DFT results

HgO (P6<sub>3</sub>mc)
functional: optB86b-vdW
mass per unit volume: 10.22 g cm⁻³
energy above the lowest-energy combination of other phases: 152 meV atom⁻¹
density of states at the Fermi energy: 0.06 per eV per atom
experiment: HgO (Pnma): density = 11.14 g/cm³ (293 K, red form)

Rh<sub>4</sub>Li<sub>3</sub>H<sub>4</sub> (P-6m2)
functional: r2SCAN
mass per unit volume: 7.10 g cm⁻³
crystal binding energy relative to isolated atoms: 3.34 eV/atom
density of states at the Fermi energy: 0.374 per eV per atom

Al<sub>3</sub>ReB<sub>8</sub> (R-3m)
functional: r2SCAN
mass per unit volume: 5.72 g cm⁻³
density of states at the Fermi energy: 0.20 per eV per atom

layered hexagonal MoMgN<sub>2</sub>
functional: r2SCAN
mass per unit volume: 6.38 g cm⁻³
energy above the lowest-energy combination of other phases: -217 meV atom⁻¹
crystal binding energy relative to isolated atoms: 5.30 eV/atom

PbAuNa (F-43m)
functional: r2SCAN
mass per unit volume: 9.06 g cm⁻³
energy above the lowest-energy combination of other phases: 78 meV atom⁻¹
crystal binding energy relative to isolated atoms: 2.67 eV/atom
density of states at the Fermi energy: 0.48 per eV per atom

BeLiB<sub>2</sub>N<sub>3</sub> (Cm)
functional: r2SCAN
mass per unit volume: 1.99 g cm⁻³
crystal binding energy relative to isolated atoms: 5.79 eV/atom

Ag<sub>2</sub>PdS (Cmcm)
functional: r2SCAN
mass per unit volume: 8.47 g cm⁻³
energy above the lowest-energy combination of other phases: 38 meV atom⁻¹
crystal binding energy relative to isolated atoms: 3.39 eV/atom
density of states at the Fermi energy: 0.10 per eV per atom

Sn<sub>3</sub>Pt<sub>2</sub>IrCa<sub>3</sub> (P-62m)
functional: r2SCAN
mass per unit volume: 8.93 g cm⁻³
crystal binding energy relative to isolated atoms: 4.70 eV/atom
density of states at the Fermi energy: 0.405 per eV per atom

CaDyS2 (Fd-3m)
functional: PBEsol
mass per unit volume: 5.27 g cm⁻³
density of states at the Fermi energy: 0.33 per eV per atom

Mg<sub>3</sub>Sb (I4/mmm)
functional: r2SCAN
mass per unit volume: 3.57 g cm⁻³
energy above the lowest-energy combination of other phases: 154 meV atom⁻¹
density of states at the Fermi energy: 0.35 per eV per atom

Ba4Ti3SnO12 (Cm)
functional: r²SCAN+rVV10
mass per unit volume: 6.40 g cm⁻³
energy above the lowest-energy combination of other phases: 4 meV atom⁻¹
crystal binding energy relative to isolated atoms: 6.32 eV/atom

RhLiH (P4/mmm)
functional: r2SCAN
mass per unit volume: 6.68 g cm⁻³
energy above the lowest-energy combination of other phases: 140 meV atom⁻¹
crystal binding energy relative to isolated atoms: 3.34 eV/atom
density of states at the Fermi energy: 0.44 per eV per atom

SnCs<sub>2</sub>Br<sub>2</sub>Cl<sub>2</sub> (I4/mmm)
functional: r²SCAN+rVV10
mass per unit volume: 3.77 g cm⁻³
energy above the lowest-energy combination of other phases: 7 meV atom⁻¹
crystal binding energy relative to isolated atoms: 3.24 eV/atom

K<sub>2</sub>Si<sub>2</sub>O<sub>5</sub> (R32)
functional: r2SCAN
mass per unit volume: 2.39 g cm⁻³
energy above the lowest-energy combination of other phases: -17 meV atom⁻¹
crystal binding energy relative to isolated atoms: 5.54 eV/atom
experiment: K2Si2O5 (orthorhombic): density = 2.46 g/cm³

ThCaN<sub>2</sub> (R-3m)
functional: r2SCAN
mass per unit volume: 7.40 g cm⁻³
energy above the lowest-energy combination of other phases: 14 meV atom⁻¹
crystal binding energy relative to isolated atoms: 6.03 eV/atom

SnHg<sub>3</sub>Li<sub>4</sub> (Im-3m)
functional: r2SCAN
mass per unit volume: 8.46 g cm⁻³
energy above the lowest-energy combination of other phases: 11 meV atom⁻¹
crystal binding energy relative to isolated atoms: 1.73 eV/atom
density of states at the Fermi energy: 0.30 per eV per atom

GaZn<sub>4</sub>Cu<sub>5</sub> (R-3m)
functional: r2SCAN
mass per unit volume: 8.59 g cm⁻³
energy above the lowest-energy combination of other phases: 17 meV atom⁻¹
crystal binding energy relative to isolated atoms: 2.92 eV/atom
density of states at the Fermi energy: 0.22 per eV per atom

In<sub>2</sub>Ca<sub>3</sub>P<sub>4</sub> (Pnnm)
functional: r²SCAN+rVV10
mass per unit volume: 3.69 g cm⁻³
energy above the lowest-energy combination of other phases: -10 meV atom⁻¹
crystal binding energy relative to isolated atoms: 3.92 eV/atom

Pb<sub>3</sub>MgLi<sub>2</sub> (P-3m1)
functional: r2SCAN
mass per unit volume: 7.72 g cm⁻³
energy above the lowest-energy combination of other phases: 4 meV atom⁻¹
crystal binding energy relative to isolated atoms: 2.47 eV/atom
density of states at the Fermi energy: 0.31 per eV per atom

RhGeSi<sub>2</sub>As<sub>3</sub> (P1)
functional: r²SCAN+rVV10
mass per unit volume: 5.76 g cm⁻³
energy above the lowest-energy combination of other phases: 17 meV atom⁻¹
crystal binding energy relative to isolated atoms: 4.40 eV/atom

Ga<sub>2</sub>BeNb (I4/mmm)
functional: r2SCAN
mass per unit volume: 7.06 g cm⁻³
energy above the lowest-energy combination of other phases: 127 meV atom⁻¹
crystal binding energy relative to isolated atoms: 4.19 eV/atom
density of states at the Fermi energy: 0.27 per eV per atom

SiN (Cmc21)
functional: r2SCAN
mass per unit volume: 2.78 g cm⁻³
crystal binding energy relative to isolated atoms: 5.71 eV/atom
experiment: SiN (phase not stated): density = 3.17 g/cm³ (silicocyanogen, (Si2N2)x)

PdCsH<sub>3</sub> (P6<sub>3</sub>/mmc)
functional: r2SCAN
mass per unit volume: 4.44 g cm⁻³
energy above the lowest-energy combination of other phases: 35 meV atom⁻¹
crystal binding energy relative to isolated atoms: 2.60 eV/atom
density of states at the Fermi energy: 0.07 per eV per atom

Na<sub>2</sub>SbBr<sub>4</sub> (I4/mmm)
functional: PBE
mass per unit volume: 3.67 g cm⁻³
energy above the lowest-energy combination of other phases: 102 meV atom⁻¹
crystal binding energy relative to isolated atoms: 2.53 eV/atom
density of states at the Fermi energy: 0.16 per eV per atom